First-principles data

We ran LAK on r²SCAN geometries on an O atom (bonded to 3 In; 3.24 Å from the defect) at an O vacancy holding one H (charge +1; as H on metal; the missing O was bonded to 2 In and 2 Zn; nearest metals Zn at 1.9 Å, In at 2.1 Å, In at 2.9 Å, Zn at 3.1 Å and Ga at 3.1 Å) in non-crystalline In–Ga–Zn oxide with [In]:[Ga]:[Zn] = 3:1:2 (remark: such values missed their lab check; a learned potential made the glass) and found that its C_Q(¹⁷O) is 3.74 MHz.
When an O atom (bonded to 3 In; 2.93 Å from the defect) at an O vacancy holding two H (charge +2; as one H on metal and a hydroxyl; the missing O was bonded to 1 In, 1 Ga and 2 Zn; nearest metals Ga at 1.8 Å, In at 2.1 Å, Zn at 2.4 Å, Zn at 2.5 Å and In at 3.5 Å) in a-InGaZnO4 (cooling rate 270 K/ps) is calculated with LAK on r²SCAN geometries (remark: such values missed their lab check; a learned potential made the glass), the C_Q(¹⁷O) is 4.43 MHz.
We ran LAK on r²SCAN geometries on an O atom (bonded to 2 Ga and 1 Zn; 2.78 Å from the defect) at an O vacancy holding one H (charge +1; as H on metal; the missing O was bonded to 2 Ga and 1 Zn; nearest metals Ga at 2.0 Å, Ga at 2.0 Å, Zn at 2.9 Å, Ga at 3.2 Å and Ga at 3.3 Å) in amorphous In-Ga-Zn oxide (In:Ga:Zn = 1:3:2) (remark: such values missed their lab check; a learned potential made the glass) and found that its C_Q(¹⁷O) is 4.62 MHz.
We ran HSE06 on r²SCAN geometries on an O atom (bonded to 3 In and 1 Zn; to 2 In and 2 Zn without the defect; 2.60 Å from the defect) at interstitial H (charge +1; as a hydroxyl; nearest metals Zn at 2.4 Å, In at 2.6 Å, Zn at 2.6 Å, Ga at 2.7 Å and In at 2.8 Å) in amorphous In-Ga-Zn oxide (In:Ga:Zn = 2:1:1) (remark: such values missed their lab check; a learned potential made the glass; includes a lasting rearrangement of the glass; the sign means little, as η is near 1) and found that its C_Q(¹⁷O) is -2.97 MHz.
We ran DFT-r2SCAN on an O atom (bonded to 3 Zn; 2.81 Å from the defect) at an O vacancy holding two H (charge 0; as two H on metals; the missing O was bonded to 1 In, 1 Ga and 1 Zn; nearest metals Ga at 2.2 Å, Zn at 2.2 Å, In at 2.3 Å, Zn at 3.3 Å and Zn at 3.5 Å) in amorphous In-Ga-Zn oxide (In:Ga:Zn = 1:3:6) (remark: such values missed their lab check; a learned potential made the glass) and found that its C_Q(¹⁷O) is 4.59 MHz and its EFG tensor asymmetry is 0.27.
When an O atom (bonded to 1 In and 2 Ga; 2.59 Å from the defect) at interstitial H (charge +1; as a hydroxyl; nearest metals Ga at 2.4 Å, In at 2.7 Å, Ga at 2.8 Å, In at 2.8 Å and In at 2.8 Å) in non-crystalline In–Ga–Zn oxide with [In]:[Ga]:[Zn] = 4:2:3 is calculated with HSE06 on r²SCAN geometries (remark: such values missed their lab check; a learned potential made the glass), the C_Q(¹⁷O) is 6.15 MHz.
When an O atom (bonded to 3 In and 1 Zn at 2.01 to 2.20 Å) in non-crystalline In–Ga–Zn oxide with [In]:[Ga]:[Zn] = 3:2:1 (defect-free quenched configuration #1) is calculated with DFT-r2SCAN (remark: such values missed their lab check; a learned potential made the glass), the C_Q(¹⁷O) is 3.04 MHz and the EFG tensor asymmetry is 0.17.
When an O atom (neighbours Ga at 1.90 Å (which has 3 O), Ga at 1.93 Å (5 O), In at 2.32 Å (3 O), In at 2.33 Å (5 O); 2.24 Å from the defect) at an O vacancy holding one H (charge -1; as H on metal; the missing O was bonded to 2 In and 1 Ga; nearest metals Ga at 1.8 Å, In at 2.2 Å, In at 2.2 Å, Ga at 3.4 Å and In at 3.5 Å) in non-crystalline In–Ga–Zn oxide with [In]:[Ga]:[Zn] = 2:3:1 is calculated with LAK on r²SCAN geometries (remark: such values missed their lab check; a learned potential made the glass; it may ionize in a larger cell; metals trap two of the electrons, and in HSE06 such forms are almost never as stable as charge +1; includes a lasting rearrangement of the glass), the C_Q(¹⁷O) is 2.92 MHz and the EFG tensor asymmetry is 0.10.
We ran HSE06 on r²SCAN geometries on an O atom (bonded to 3 Ga; 2.98 Å from the defect) at interstitial H (charge -1; as a hydroxyl; nearest metals Ga at 2.3 Å, Ga at 2.5 Å, Ga at 2.6 Å, Ga at 2.9 Å and Ga at 3.2 Å) in Ga2O3 (amorphous) (remark: such values missed their lab check; a learned potential made the glass; metals trap two of the electrons, and in HSE06 such forms are almost never as stable as charge +1; includes a lasting rearrangement of the glass) and found that its C_Q(¹⁷O) is 6.65 MHz.
We ran DFT-r2SCAN on an O atom (bonded to 2 In and 1 Ga at 1.79 to 2.12 Å) in amorphous oxide of In and Ga in the atomic ratio 3:1 (defect-free quenched configuration #2) (remark: such values missed their lab check; a learned potential made the glass) and found that its C_Q(¹⁷O) is 4.57 MHz and its EFG tensor asymmetry is 0.54.
When an O atom (bonded to 1 In and 3 Ga at 1.91 to 2.36 Å) in amorphous oxide of In and Ga in the atomic ratio 1:2 (defect-free quenched configuration #1) is calculated with LAK on r²SCAN geometries (remark: such values missed their lab check; a learned potential made the glass), the C_Q(¹⁷O) is 4.69 MHz.
When an O atom (bonded to 1 In, 1 Ga and 2 Zn at 1.95 to 2.16 Å) in non-crystalline In–Ga–Zn oxide with [In]:[Ga]:[Zn] = 1:1:2 (defect-free quenched configuration #4) is calculated with r²SCAN with semicore states (remark: such values missed their lab check; a learned potential made the glass), the C_Q(¹⁷O) is -2.16 MHz.